First-principles data

When interstitial oxygen in amorphous gallium zinc oxide (Ga:Zn = 1:2) (mean value over the sites) is calculated with HSE06 (relaxed in HSE06) (remark: a learned potential made the glass; not checked against measurements; it may sooner change its charge at most sites; a lower hop is often missed), the lowest single-hop barrier (charge 0, the O-O bond passes to another pair of O) is 1.49 eV.

We ran HSE on interstitial hydrogen in amorphous indium aluminum zinc oxide (In:Al:Zn = 3:1:2) (average, 6 sites, each with 1 In + 1 Zn around it) (remark: a learned potential made the glass; not checked against measurements; in r2SCAN it would probably ionise first at some sites) and found that its lowest single-hop barrier (charge -1, H moves among the metals) is 0.65 eV.

We ran HSE on an O vacancy in amorphous In-W-Zn oxide (In:W:Zn = 3:1:2) (mean over 3 sites with 2 In + 2 Zn around the O site) (remark: a learned potential made the glass; not checked against measurements) and found that its lowest single-hop barrier (charge +2, the vacancy moves) is 0.96 eV.

We ran HSE on interstitial hydrogen in amorphous indium gallium oxide (In:Ga = 3:1) (average over 17 sites with 2 In around the site) (remark: a learned potential made the glass; not checked against measurements; in r2SCAN it would probably ionise first at some sites) and found that its lowest single-hop barrier (charge -1, H moves among the metals) is 0.82 eV.

When oxygen vacancy in amorphous In–Ge–O (In:Ge = 5:1) (mean value over the sites) is calculated with DD-PBE0 (remark: a learned potential made the glass; not checked against measurements; only 10 of 24 sites gave a value; in r2SCAN it would probably ionise first at most sites; a larger cell would probably lower r2SCAN's barrier at most sites), the lowest single-hop barrier (charge 0, the vacancy moves) is 1.99 eV.

We ran HISS on H at an interstitial site in a-SnO2 (mean value over the sites) (remark: a learned potential made the glass; not checked against measurements; only 4 of 18 sites gave a value; in r2SCAN it would probably ionise first at some sites; a larger cell would probably lower r2SCAN's barrier at some sites) and found that its lowest single-hop barrier (charge -1, from H on metal to a hydroxyl) is 0.83 eV.

We ran DD-PBE0 on interstitial Cl in amorphous In-Ga-Zn oxide (In:Ga:Zn = 5:1:3) (mean over sites) (remark: a learned potential made the glass; not checked against measurements; a lower hop is often missed; one hop doesn't show how mobile it is) and found that its lowest single-hop barrier (charge -1, Cl moves to another place) is 1.63 eV.

When interstitial hydrogen in amorphous indium tin oxide (In:Sn = 9:1) (mean value over the sites) is calculated with DD-PBE0 (remark: a learned potential made the glass; not checked against measurements; in r2SCAN it would probably ionise first at some sites; a larger cell would probably lower r2SCAN's barrier at some sites), the lowest single-hop barrier (charge -1, H moves among the metals) is 0.75 eV.

We ran HISS on an interstitial O2 molecule in a-InGaZnO of composition In:Ga:Zn = 1:1:2 (sites beside voids, averaged) (remark: a learned potential made the glass; not checked against measurements; it may sooner change its charge at most sites; a lower hop is often missed; one hop doesn't show how mobile it is; the sites that gave a value needn't be typical) and found that its lowest single-hop barrier (charge 0, O2 moves to another place) is 1.88 eV.

When an interstitial N2 molecule in a-InGaZnO of composition In:Ga:Zn = 5:1:6 (sites beside voids, averaged) is calculated with DD-PBE0 (remark: a learned potential made the glass; not checked against measurements; a lower hop is often missed; one hop doesn't show how mobile it is), the lowest single-hop barrier (charge 0, N2 moves to another place) is 1.74 eV.

When an O vacancy in amorphous In2O3 (in cells of 150 atoms) (mean over 9 sites with 4 In around the O site) is calculated with HSE (remark: a learned potential made the glass; not checked against measurements), the lowest single-hop barrier (charge +2, the vacancy moves) is 0.62 eV.

When fluorine incorporated in place of oxygen in an amorphous In-Ga-O network (In-to-Ga ratio of 1 to 5) (mean value over the sites) is calculated with HSE (remark: a learned potential made the glass; not checked against measurements; a lower hop is often missed; one hop doesn't show how mobile it is), the lowest single-hop barrier (charge +1, F moves to another place) is 1.39 eV.